Computed values

When the C54 TiSi2 103° (1 3 -3)/(2 0 -3) asymmetric GB (in the a<b<c setting) is calculated with r2SCAN + Landauer transport (remark: this method missed its lab check on pure metals' clean boundaries; a form of nearly equal energy has another resistance), the Sharvin-corrected specific resistance is 1.44 fΩ m², the electron reflection coefficient R (mean) is 47.3 % and the Landauer G/A is 0.3275 ×10¹⁵ S/m². When cyclo[CCH(O)CH2CH2CCHCHCH]* + * → cyclo[C(O)CCHCHCHCCH2CH2]* + H* over Rh(211) is calculated with r2SCAN+rVV10//rev-vdW-DF2 (remark: the same calculation in rev-vdW-DF2 missed its lab check; the slab's lower magnetic state isn't used), the ETS − EIS, with the adsorbed reactant as initial state is 0.56 eV. When Cr on Ga's site in beta-Ga2O3 [C2/m] (in its lowest form at each charge) is calculated with HSE (remark: the supercell may bias an open shell's anisotropy; not checked against measurements), the rate of change of the formation energy with equibiaxial tensile strain in (001), charge +1, Fermi level at the top of the valence band is 47 meV/% and the strain derivative of the defect formation energy under uniaxial tension along [100], charge state +1, Fermi level at the VBM is 21 meV/%. We ran B2GP-PLYP-D3(BJ)//ωB97X-D3(BJ) on the GeH2 + AsH3 dissociation channel of the isolated GeH2(AsH3) molecule (remark: not checked against measurements) and found that its D_0 is 0.74 eV. When 4-atom indium cluster on the (100) surface of copper (not reacted with the substrate) is calculated with r2SCAN+rVV10 (remark: this method missed its lab check), the energy of the heaped or upright form less the flat-lying form is 0.87 eV. We ran r2SCAN with spin–orbit coupling + Boltzmann transport with a constant mean free path on D03 Ni3Sb (r2SCAN-optimized geometry) (remark: the same calculation in r2SCAN missed its lab check; the lattice has imaginary phonons at 295 K in one or more functionals) and found that its 295 K Hall concentration (unsigned, from the mean Hall coefficient) is 46.1 ×10²² cm⁻³ and its Hall-effect mobility at 295 K per nm of carrier mean free path is 0.199 cm² V⁻¹ s⁻¹. We ran B2GP-PLYP-D3(BJ)//ωB97X-D3(BJ) on electron-impact cracking of IrHCl2 gas to IrHCl⁺ + Cl + 2e⁻ (remark: not checked against measurements) and found that its thermochemical threshold Eth(0 K) is 12.81 eV. We ran harmonic transition-state theory on rev-vdW-DF2 on the reaction Ru(CH2CHCHCH2)* + O* → Ru(CH2CHCHCH)* + OH* on Ru(10-11) (remark: this method missed its lab check on barriers) and found that its common logarithm of the rate constant of the forward reaction in s⁻¹ per site, at 200 °C and unit coverages is -0.1, its common logarithm of the rate constant of the forward reaction in s⁻¹ per site, at 300 °C and unit coverages is 2.2, its common logarithm of the rate constant of the forward reaction in s⁻¹ per site, at 400 °C and unit coverages is 3.8 and its log10 of the reverse rate constant in s⁻¹ at 300 °C, per site at unit coverages is 3.9.